Computed values

Compound, Symmetry, System, Functional, Result
trigonal zinc hafnium nitride ZnHfN2, #156, temperature: 300, "Boltzmann equation in PET-MAD, on a structure that the potential relaxed and DFT didn't", "off-diagonal fraction κOD/κL at 300 K (phonon Boltzmann transport, MLFF) 1.70 %; four-phonon scattering fraction for heat-carrying phonons at 300 K (BTE, MLIP) 6.8 %; mean free path above which phonons carry half of the heat at 300 K (Boltzmann transport, machine-learned potential) 59.6 nm; lattice thermal conductivity κa at 300 K (Boltzmann transport, ML potential) 12.30 W/(m K); MLIP-BTE κl ∥ b at 300 K 12.30 W/(m K); κph ∥ c (300 K, BTE, ML potential) 9.82 W/(m K)"
cubic ScTiOs2 intermetallic, #225, (3 3 1) surface, PBEsol, surface energy 2.85 J/m^2
trigonal ZnGeTeO6, #149, -, r2SCAN, "phonon thermal conductivity κph in the direction where it is highest, from the Boltzmann equation with r2SCAN at 300 K 5.27 W/(m K)"
orthorhombic chromium beryllium nitride Cr3BeN, #63, -, r2SCAN, bulk modulus K 122 GPa
trigonal calcium yttrium telluride Ca2YTe3, #164, -, r2SCAN, rigidity modulus 25 GPa; Young modulus 65 GPa
monoclinic copper vanadium oxide Cu3VO4, #8, temperature: 300, Boltzmann equation in r2SCAN+U, "mean relative phonon linewidth at 300 K (BTE, r2SCAN+U) 14.6 %"
triclinic Ge3SiTe6, #1, -, strained cells' stresses (r2SCAN+rVV10), input longitudinal modulus for the AMSET calculation 28 GPa
rhombohedral iron ruthenium silicide FeRu3Si4, #166, -, r2SCAN, "minimum over directions of the r2SCAN phonon-limited resistivity ρ at 300 K 4.89 micro-ohm cm; ρ_max/ρ_min over crystal directions in r2SCAN 1.27; phonon-limited resistivity at 77 K from the Ziman formula (r2SCAN) 0.71 micro-ohm cm; phonon-limited temperature coefficient of resistivity α (r2SCAN, 300 K) 0.387 % per K; electron transport lifetime τtr at 300 K (Drude model, r2SCAN) 40.4 fs; ħω_p (r²SCAN) 4.80 eV"